Crystal	Space group	Case	Functional	Remark	Result
orthorhombic Ge2ZrHfO6	Amm2, No. 38	-	GGA-PBE	-	volume 14 Å³/atom
orthorhombic indium gallium nitride InGa2N3	Cmc21, No. 36	-	GGA-PBEsol	-	volume 13 Å³/atom
calcium tin oxide CaSn3O4	-	sheet, cell parameters taken from PbSn3O4	HSE06@PBE	doubtful	electron affinity 3.3 eV
HgZnS2	R3m	-2.4% biaxial strain in the (11-20) plane	GGA-PBE	-	computed Eg 0.3 eV